Q: What does DFT-HSE06 give for FeLaMnSi2 (I-4m2, tetragonal)?
A: The ΔH_f is -0.5 eV per atom.